Calculated properties

Compound	Space group	Functional	Result
SnGe5Si	P-1, #2	DFT (r2SCAN)	heat of formation 0.0 eV atom⁻¹
Pd3La3Ge	Imm2, #44	DFT (r2SCAN)	bulk modulus B0 72 GPa
CoFeSi2	P21, #4	DFT (r2SCAN)	magnetic moment per atom 0.3 μB per atom
SrMnO2	Pmmn	hybrid DFT (HSE06)	calculated smallest direct band-gap energy Eg,dir 2.92 eV